Calculated properties

We ran hybrid DFT (HSE06) on Ge<sub>2</sub>SiH [P1, no. 1] and found that its calculated energy band gap is 1.1 eV.